DFT results

r²SCAN on HSE06 geometries run on diamond cubic Si (space group Fd-3m), B on Si's site next to interstitial C, charge 0, spin 1/2, about C2v symmetry, nucleus: C with 1 B at 1.47 Å and 2 Si at 1.87 Å, part of the defect and with the most spin (remark: in a test radical the isotropic part was over 25% off the all-electron value) finished: A_iso(¹³C) = 105 MHz, ¹³C anisotropic hyperfine parameter b (A∥ = a + 2b) = 51.0 MHz
rev-vdW-DF2 on r²SCAN+rVV10 geometries run on OSG (SiCOH) with two methyl groups per three Si atoms (modeled as Si₂₇C₁₈O₄₅H₅₄), reaction Si-CH3 + H2S → Si-SH + CH4 of one molecule with one Si-CH3 bond, at the bond with the lowest transition state found (remark: barely checked against measurements; the glass is a bond-switching model; probably about 0.2 eV too low, to judge by coupled cluster on molecules) finished: transition-state energy above the molecule's lowest state beside the bond = 2.08 eV